{"formula": "ordered Mg0.25Zn0.75Se", "sg": "P-43m, cubic", "case": "Ti interstitial, atomically ordered alloy", "xc": "HSE", "d_min(Ti–Se), q = +3 [angstrom]": 2.47, "d_min(Ti–Se), q = +2 [angstrom]": 2.72, "d_min(Ti–Zn), q = +1 [angstrom]": 2.70}